First-principles data

OFR2 predicts that orthorhombic Mo3WCr2Pd2N2 (space group Fmmm) (remark: doubtful: it includes the strain energy of another functional's geometry) has an energy of mixing from Mo2CrPdN and W2CrPdN in the P4/mmm structure of -2.469 meV/atom.